Calculated properties

Electrons in Ba2Se3S (P1) was studied in HSE06 + SOC, where its highest power factor normalised by the relaxation time at 300 K equals 51 ×10¹⁰ W/(m K² s), its highest power factor normalised by the relaxation time at 600 K equals 85 ×10¹⁰ W/(m K² s) and its highest power factor normalised by the relaxation time at 900 K equals 110 ×10¹⁰ W/(m K² s). Within HSE06 + SOC, electrons in Cs2NaAsO4 (P21/m) is found to have a Seebeck coefficient (1e+18 cm⁻³ doping, 300 K) of -373 μV K⁻¹, a Seebeck coefficient (1e+19 cm⁻³ doping, 300 K) of -186 μV K⁻¹ and a Seebeck coefficient (1e+20 cm⁻³ doping, 300 K) of -57 μV K⁻¹.